According to r2SCAN with half a core hole, an O atom (neighbours Ga at 1.83 Å (which has 5 O), Zn at 1.90 Å (4 O), In at 2.12 Å (6 O)) in a-In–Ga–Zn–O with cation ratio In:Ga:Zn = 3:1:2 (defect-free, melt-quenched sample 4, broadened by 1 eV, energy scale aligned to the experimental peak of ZnO) (remark: not checked against measurements; a learned potential made the glass) has an oxygen K-edge photoabsorption cross section at peak 1 of 3 of 1.59 Mb, an oxygen K-edge photoabsorption cross section at peak 2 of 3 of 0.73 Mb and an O K-edge XAS peak height (absolute cross section, 3rd of 3 peaks) of 0.57 Mb.
At the HSE06 on r2SCAN+rVV10 geometries level, Be-doped rock-salt MgO (1 Be replacing Mg in 16 formula units) ((001) epi layer, fully strained to TiN, sp. gr. C1m1) (remark: not checked against measurements) shows a calculated Eg of 6.34 eV.